Calculations on the 121Sb Mössbauer spectrum of Zn2Y6Sb in #71 with r2SCAN meta-GGA yield a mean IS (vs. InSb) of 1.22 mm/s.

Calculations on the 121Sb Mössbauer spectrum of ZrY2Sb3 in #139 with r2SCAN+rVV10 yield a mean IS (vs. InSb) of 1.52 mm/s.